Calculated properties

crystal	system	functional	remark	result
V_O near the SiO2/GaN interface on the polar faces of GaN	1.8 Å into the amorphous SiO2 from interface 2, the N face, (000-1), of GaN against SiO2, at a site bonded to 1 Ga + 1 Si	HISS	one site in one model; the defect moves or rebonds away from this site; not converged with the cell's size; the same calculation in HSE06 missed its lab check	(+2/0) charge transition level above the VBM of GaN 2.34 eV
near-interface N dangling bond with two Si back bonds for Si3N4 on polar-oriented GaN	3.4 Å into the amorphous Si3N4 from interface 2, the N face, (000-1), of GaN against Si3N4	HISS	one site in one model; the same calculation in HSE06 missed its lab check	(0/-1) charge transition level above the VBM of GaN 2.09 eV
near-interface H_i at the GaN(0001)/Al2O3 interface	5.1 Å into the GaN from interface 2, the N face, (000-1), of GaN against Al2O3, bonded to 1 N at charge +1, bonded to 3 Ga at charge -1	HISS	one site in one model; a metastable level in HSE06; the same calculation in HSE06 missed its lab check	(0/-1) charge transition level above the VBM of GaN 2.35 eV